Computed values

## BiSb3Se6 [P21/m]
r²SCAN results
atomic volume: 29.6 Å³ per atom

## La2Te5 [Cmcm]
r²SCAN+D4 results
atomic volume: 32.3 Å³ per atom

## SrPdCd4 [Cmcm]
r²SCAN results
atomic volume: 24.1 Å³ per atom

## Y4MgS2 [Cmcm]
r²SCAN+rVV10 results
atomic volume: 25.3 Å³ per atom

## K-Cd-Sn compound K2Cd6Sn3 [P-62m]
r²SCAN+rVV10 results
atomic volume: 28.2 Å³ per atom

## strontium zinc germanide Sr3Zn4Ge4 [Immm]
r²SCAN results
atomic volume: 22.4 Å³ per atom

## Ca2Au4Zn3 [Cmcm]
r²SCAN results
atomic volume: 18.7 Å³ per atom

## Sc-Tl compound Sc5Tl4 [P63/mcm]
r²SCAN results
atomic volume: 23.3 Å³ per atom